Simulation summary

## InAs in F-43m, in tension along [221], other stresses relaxed
DFT (r2SCAN) results
strain energy (at 1% tensile strain): 0.7 meV/atom
strain energy (at 2.5% tensile strain): 4.6 meV/atom
strain energy (at 5% tensile strain): 18.0 meV/atom
strain energy (at 7.5% tensile strain): 39.0 meV/atom
strain energy (at 10% tensile strain): 66.5 meV/atom
strain energy (at 12.5% tensile strain): 99.1 meV/atom